Computed values

CuGe4Te5 (I4/mmm, no. 139) by r²SCAN+rVV10 -> Fermi-level density of states g(EF) in the presence of SOC 0.32 per eV per atom
ordered La3SbTe1.5S0.5 (C2/m, no. 12) by r²SCAN+rVV10 -> average La Bader charge 1.53 e, average Sb Bader charge -1.70 e, average Te Bader charge -1.38 e, average S Bader charge -1.64 e